DFT results

With r2SCAN+rVV10, we obtain for monoclinic ZrO₂ (P21/c) alloyed with La and V at 6.25% and 6.25% of the metal sites, respectively (stress-free, one quasi-random Zr28La2V2O64 cell) an ECN(La) of 6.5, a mean interatomic distance from La to its bonded neighbors of 2.364 angstrom, an ECN(Zr) of 6.4, a mean interatomic distance from Zr to its bonded neighbors of 2.133 angstrom, an ECN(V) of 4.3 and a mean interatomic distance from V to its bonded neighbors of 1.808 angstrom.